DFT results

According to r2SCAN meta-GGA, an O atom (bonded to 1 In, 1 Ga and 2 Zn; 2.83 Å from the defect) at an O vacancy holding two H (charge +2; as one H on metal and a hydroxyl; the missing O was bonded to 3 In and 1 Zn; nearest metals In at 2.1 Å, In at 2.1 Å, In at 2.6 Å, Zn at 2.7 Å and Ga at 3.2 Å) in non-crystalline InGaZnO4 formed by cooling at 3 kelvin per picosecond (remark: not checked against measurements; a learned potential made the glass; without the cell's charged background, about 0.2 eV higher per unit of positive charge; with the core hole its sign may differ) has a ΔEB(O 1s, initial state) with respect to the pristine-film O average of 0.83 eV and an O 1s BE shift (initial state only, same atom, defective minus pristine) of 0.39 eV.